With HSE12s, we obtain for Au₄CaPd₂ [I4/mmm] a density of states within about 0.4 eV of the Fermi level of 0.245 states/eV per atom.
With DFT (r2SCAN), we obtain for the point defect V_Cs⁰ in Cs₂MgPb [Cmcm] (relative to the pure elements, supercell of 32 atoms) a formation energy of 1.17 eV.
With PET-OMat-S (machine-learned potential), we obtain for the (110) facet of Se₄Ti₃ [C2/m] (10.0 Å thick layer) a surface energy of 0.65 J/m2.
With N12, we obtain for the (110) surface of Ti2NbSn [Ama2] (10.7 Å film) (remark: doubtful: it includes the strain energy of another functional's geometry) a surface energy of 1.94 J/m2.
Calculations on BiFeSc₄ [C2/c] with SevenNet-l3i5 (machine-learned potential) yield a bulk modulus of 50 GPa.
Calculations on Pt₇Si₂Zn [I4/mmm] with DFT (r2SCAN) yield a density of states within about 0.2 eV of the Fermi level of 0.390 states/eV per atom.
With DFT (r2SCAN), we obtain for the (11-20) facet of Hf₃N₃Zr [R3m] (8.0 Å thick layer) a work function of 3.48 eV.
Calculations on Ta5VNi2 [P-4m2] with HSE12s yield a calculated band gap of 0.00 eV.
With r2SCAN+rVV10, we obtain for the point defect Nb_Os in Br₃ClOs [Cc] (on 1 of 6 sublattice sites) a lattice constant a of 7.232 Å, a lattice constant b of 14.35 Å, a lattice constant c of 6.194 Å, a mean distance from the doped site to its 6 nearest neighbours of 2.539 Å and a change in volume per atom of 0.297 %.
Calculations on the point defect V_Ga⁰ (site 1 of 5) in Al₃As₃Ga₅P₅ [P1] (32-atom supercell) with DFT (r2SCAN) yield a mean outward shift of the defect site's first shell of neighbours of 0.067 Å and a largest shift of a host atom of 0.545 Å.
With DFT (PBEsol), we obtain for SmTl3 [Pm-3m] a calculated band gap of 0.00 eV.
Calculations on the point defect Ge_Te in PtTe [R-3m] (on 1 of 14 sublattice sites) with r2SCAN+rVV10 yield a density of states within about 0.4 eV of the Fermi level of 0.424 states/eV per atom.
With DFT (r2SCAN), we obtain for Co₄Ge₃Hf₂Si [Amm2] a mean distance from Ge to its 5 nearest neighbours of 2.307 Å.
Calculations on the (100) facet of Au₂PbY₂ [P4₂/mnm] (15.9 Å thick layer) with HSEsol (remark: doubtful: it includes the strain energy of another functional's geometry) yield a surface energy of 1.33 J/m2.
Calculations on the (100) facet of Fe₂La₂O₃S₂ [I4/mmm] (5.9 Å thick layer) with hybrid DFT (HSE06) (remark: doubtful: it includes the strain energy of another functional's geometry) yield a surface energy of 1.12 J/m2.
With vdW-DF, we obtain for Cd substituting for Rh in CsCl-type RhIn [Pm-3m] (1 in 16) a density of states within about 0.4 eV of the Fermi level of 0.535 states/eV per atom.
With hybrid DFT (HSE06), we obtain for Co₂Ga₃V [P4/mmm] a calculated band gap of 0.00 eV.
Calculations on BrHOSr [C2/m] with hybrid DFT (HSE06) yield a shortest distance between two atoms of 0.961 Å.
With hybrid DFT (HSE06), we obtain for the (10-10) surface of FeCo3Pd2 [P-3m1] (4.5 Å film) a work function of 4.51 eV.
Calculations on AuGaSe₂ [P4₂/m] with DFT (PBEsol) yield a formation energy of -0.31 eV/atom.
With hybrid DFT (HSE06), we obtain for Ba₂Pd₃Sb₄Y [C222] a density of states within about 0.4 eV of the Fermi level of 0.308 states/eV per atom.
With r2SCAN+SOC, we obtain for the (001) facet of GeMo₅Nb₆ [Immm] (6.8 Å thick layer) a density of states within about 0.2 eV of the Fermi level of 1.099 states/eV per atom.
Calculations on the (110) surface of Ta3MoSi2 [Fmm2] (4.3 Å film) with DFT (LDA) yield a work function of 4.05 eV.
Calculations on the (111) facet of BiCs₂F₆ [Fm-3m] (10.7 Å thick layer) with hybrid DFT (HSE06) yield a calculated band gap of 0.00 eV.